According to PET-OMAD-S (machine-learned potential), AlGa3Bi4 (P-43m) has a shear modulus (Hill average) of 17.36 GPa, a Young's modulus (Hill average) of 45.47 GPa, an elastic constant C11 of 54.30 GPa, an elastic constant C12 of 32.49 GPa and an elastic constant C44 of 23.71 GPa.
At the GGA-PBE level, WHfO₄ (#123) (+2% biaxial strain in the (110) plane) shows a calculated band gap of 0.00 eV.
At the PET-MAD-S 1.6 (machine-learned potential) level, rock-salt TiN (Fm-3m) (-0.75% uniaxial strain along [111]) shows a lowest optical phonon at the zone centre (negative if imaginary) of 535.3 cm⁻¹.
According to HSE03, InB₂N₃ (#8) has a calculated smallest direct gap of 3.456 eV.
At the HSE06 hybrid DFT level, Al₂ScBN₄ (#156) shows a calculated smallest direct gap of 3.594 eV.
At the r²SCAN+rVV10 level, Nb₂S₃Se (#6) shows a calculated band gap of 0.00 eV.
According to PW91, In₂AlScO₆ (#146) (-3% uniaxial strain along [0001]) has a calculated smallest direct gap of 2.661 eV.
According to PET-OMAD-S (machine-learned potential), ZnCu₂O₄ (#88) (-1% biaxial strain in the (110) plane) has an energy relative to the unstrained cell of 1.138 meV/atom and a mean in-plane stress, positive in tension of -1.722 GPa.
At the GGA-PBE level, Rb5LiSe3 (P-62m) (at 2 GPa) shows a lattice constant a of 8.835 Å, a lattice constant c of 4.747 Å, a density of 3.473 g/cm³, a mean distance to the nearest neighbour of 2.970 Å and a mean distance from the Rb site to its first shell of neighbours of 3.402 Å.
At the DFT-LDA level, ZnCdMg₆Se₈ (#65) (-0.5% biaxial strain in the (100) plane) shows a lattice constant a of 7.666 Å, a lattice constant b of 21.56 Å, a lattice constant c of 3.790 Å, a density of 5.065 g/cm³, a mean distance to the nearest neighbour of 2.674 Å and a shortest distance from Zn to its first shell of neighbours of 2.605 Å.
According to GGA-PBEsol, TiP2S6 (Fdd2) has a calculated smallest direct gap of 1.412 eV.
According to GGA-PBEsol, β-Ta (#136) (-1% uniaxial strain along [001]) has a density of states within about 0.4 eV of the Fermi level of 0.862 states/eV per atom, an energy relative to the unstrained cell of 1.299 meV/atom and a uniaxial stress, positive in tension of -2.072 GPa.
At the PET-OMAD-S (machine-learned potential) level, La3C2I (P-3m1) shows a bulk modulus of 72 GPa.
According to GGA-PBE, Mo₃VSTe₇ (#156) has a magnetic moment of 0.08 μB/atom.
According to vdW-DF, Ta3Mo3N4 (P4mm) has a density of states within about 0.2 eV of the Fermi level of 0.309 states/eV per atom.
At the GGA-PBE level, Mn3NiN (Pm-3m) shows a magnetic moment of 1.80 μB/atom.